Calculated properties

Formula & Space group & Case & Method & Computed VBM–CBM gap [eV] \\
\hline
Pb2ZrTaO6 & P4/mmm, No. 123 & (001) plane strained biaxially by -0.75% & WC & 0.00 \\